{"formula": "Nb2CuZn3", "sg": "No. 194", "xc": "r2SCAN", "formation energy [eV/atom]": -0.16}
{"formula": "Ge3AsP2", "sg": "No. 12", "xc": "r2SCAN+D3(BJ)", "formation energy [eV/atom]": -0.03}
{"formula": "MnAuSe4", "sg": "No. 10", "xc": "optB88-vdW", "remark": "doubtful: it includes the strain energy of another functional's geometry", "formation energy [eV/atom]": -0.22}
{"formula": "Ta3WC3", "sg": "No. 160", "xc": "vdW-DF-C09", "remark": "doubtful: it includes the strain energy of another functional's geometry", "formation energy [eV/atom]": -0.46}
{"formula": "La2W3O12", "sg": "No. 15", "xc": "TM", "remark": "doubtful: it includes the strain energy of another functional's geometry", "formation energy [eV/atom]": -2.64, "experimental value": "formation enthalpy -4540 kJ/mol, or -2.768 eV/atom"}
{"formula": "AuAlS2", "sg": "No. 15", "xc": "r2SCAN", "formation energy [eV/atom]": -0.84}
{"formula": "Ga2SeSTe", "sg": "No. 9", "xc": "MS-PBEl", "remark": "doubtful: it includes the strain energy of another functional's geometry", "formation energy [eV/atom]": -0.52}
{"formula": "AuSnBi", "sg": "No. 216", "xc": "PET-OMAD-S (machine-learned potential)", "formation energy [eV/atom]": -0.07}
{"formula": "La2IrPd", "sg": "Amm2", "xc": "mBEEF", "remark": "doubtful: it includes the strain energy of another functional's geometry", "formation energy [eV/atom]": -0.82}
{"formula": "BaIrO3", "sg": "No. 186", "xc": "r2SCAN", "formation energy [eV/atom]": -1.82}
{"formula": "Mn2Fe3Ge3", "sg": "No. 166", "xc": "PET-OMat-S (machine-learned potential)", "formation energy [eV/atom]": -0.05}
{"formula": "Fe3Pt2Ni7", "sg": "P-4m2", "xc": "r2SCAN", "formation energy [eV/atom]": -0.19}